First-principles data

Ba$_{6}$Mo$_{5}$O$_{20}$(AsO$_{4}$) [P-1], (001) surface plane | r2SCAN meta-GGA | ΔE$_{ads}$ (molecularly adsorbed CH$_{4}$, this calculation's functional) -0.14 eV